Simulation summary

[r²SCAN+rVV10] α-cristobalite SiO2 (101) with silanol number αOH = 4.9 nm⁻² (single silanols), O atom (in C6H18N3O3Zr; bonded to O and C; accepting an H bond from O) of the adsorbed product of the step O-Zr(NMe2)3* + O3 → O-Zr(NMe2)2(NMeCH2-OOOH)* (earlier: Zr(NMe2)4 binds at O-H and loses NMe2 as HNMe2), coverage 0.61 per nm² (remark: the product may have lower forms): oxygen–oxygen bond length = 1.47 angstrom, oxygen–carbon bond length = 1.49 angstrom, H···acceptor distance of the hydrogen bond accepted from O = 1.70 angstrom, height above the topmost non-hydrogen atom of the adsorbate-free surface = 1.9 angstrom